Calculations on Fe$_{3}$Co$_{4}$Ga in P4/mmm with PBEsol yield a formation energy of -0.11 eV per atom.
With r2SCAN, we obtain for Mn$_{3}$Ga$_{2}$Al in Cmmm (transition: Néel) an energy of disordered spins above the order of 147 meV per spin, a share of their size that disordered spins keep of 100 % and a change of pressure as the spins disorder of 0.6 GPa.
Calculations on Ti6PtGa in Pm-3 with r2SCAN yield a formation energy of -0.51 eV per atom.
With r2SCAN, we obtain for Cu$_{2}$Al$_{6}$O$_{5}$(BO$_{3}$)$_{4}$ in Cm a volume of 10.9 Å³ per atom.
Calculations on K$_{6}$Li$_{2}$MnW$_{6}$O$_{24}$·12H$_{2}$O in R$\bar{3}$m with r²SCAN+U+rVV10 yield a density of 3.95 g/cm³ and an energy above competing phases of 6 meV/atom.
Calculations on Mg3Nb6O11 in P-3m1 with r2SCAN yield a bulk modulus of 197 GPa.
Calculations on a (103) slab of LaPdPtGa$_{2}$ in P4/nmm with r2SCAN yield a surface energy of 1.17 J/m².
Calculations on Ca$_{3}$Al$_{2}$Ge$_{2}$ in Immm with r2SCAN yield a formation energy of -0.61 eV per atom.
With r2SCAN, we obtain for a (314) slab of MnAl$_{3}$ in P4$_{2}$/mnm a work function of 4.08 eV.
With r2SCAN, we obtain for a (010) slab of SiSe in Cmc2$_{1}$ a surface energy of 0.04 J/m².
Calculations on K2TiS3 in C2/c with r2SCAN yield a density of 2.31 g/cm³, an energy above competing phases of -34 meV/atom and a cohesive energy of 4.14 eV/atom.
With r²SCAN+rVV10, we obtain for chalcopyrite LiInS$_{2}$ a net magnetic moment of 0.00 μB per atom.
Calculations on Cr$_{2}$GaC MAX phase (NM calculation) with r2SCAN yield a formation energy of -0.02 eV per atom.
With r2SCAN, we obtain for ZnAlON in Pmc2$_{1}$ a net magnetic moment of 0.00 μB per atom.
With r²SCAN+rVV10, we obtain for the (01-1) surface of C16H12N2ClF in P-1 a surface energy of 0.12 J/m².
Calculations on Mg$_{2}$MnF$_{6}$ in P$\bar{3}$1m with r²SCAN+U yield a volume of 11.5 Å³ per atom.
With r²SCAN+U, we obtain for K$_{2}$CeMnO$_{4}$ in P2/m a bulk modulus of 84 GPa.
Calculations on PtSnSi in P4/nmm with r²SCAN+rVV10 yield a net magnetic moment of 0.00 μB per atom.
With r2SCAN, we obtain for Al2CS in R-3m a formation energy of -0.73 eV per atom.
Calculations on ordered W$_{0.5}$Mo$_{0.5}$O$_{2}$ in Cmmm with r²SCAN+U yield a bulk modulus of 234 GPa.
With r2SCAN, we obtain for the (111) surface of rock-salt GeSe in Fm-3m (remark: perhaps lowered by a distortion) a surface energy of 0.19 J/m².
With r2SCAN, we obtain for Sc$_{3}$Au$_{4}$Zn$_{2}$ in Amm2 a net magnetic moment of 0.00 μB per atom.
With r²SCAN, Reuss's bound at 300 K, we obtain for Eu$_{2}$IrGa$_{3}$ in P6$_{3}$/mmc a Reuss bulk modulus at 300 K by r2SCAN of 71.9 GPa.
Calculations on Na3OBr in Pm-3m with AFQMC on cohesion (against r²SCAN) yield a correction by AFQMC to the cohesive energy of 0.06 eV per atom.
With r2SCAN, we obtain for Hf$_{6}$N$_{5}$ in C2/m a density of 13.66 g/cm³, an energy above competing phases of 39 meV/atom, a cohesive energy of 7.39 eV/atom and a states at Fermi level of 0.33 per eV per atom.
With r2SCAN, we obtain for a (101) slab of Th$_{2}$B$_{2}$C$_{3}$ in Pnnm a surface energy of 1.06 J/m².
Calculations on SrBe$_{2}$N$_{2}$ in I4/mcm with r²SCAN+rVV10 yield a net magnetic moment of 0.00 μB per atom.
With the RPA on formation and cohesion (on r²SCAN's orbitals), we obtain for SrBeF$_{4}$ in P2$_{1}$/c a cohesive energy by the RPA of 5.15 eV per atom and a formation energy by the RPA of -3.88 eV per atom.
Calculations on Ba$_{2}$MgFe$_{2}$B$_{2}$P$_{4}$O$_{18}$ in P1 with r²SCAN+U yield a formation energy of -2.73 eV per atom.
With r2SCAN, we obtain for Zr$_{2}$IrAl$_{3}$ in R$\bar{3}$m a shear modulus of 99 GPa and a Young's modulus of 245 GPa.
Calculations on Sc$_{6}$Ga$_{2}$O in Fm$\bar{3}$m with r2SCAN yield a calculated band gap of 0.00 eV.
With r2SCAN, we obtain for the (110) surface of Mn23C6 in Fm-3m a surface energy of 1.89 J/m².